Computed values

Formula; System; Method; Displacement of Zn from the lattice site [Å]
Ge; Zn on a lattice site (Zn_Ge), defect charge of -2; r2SCAN; 0.00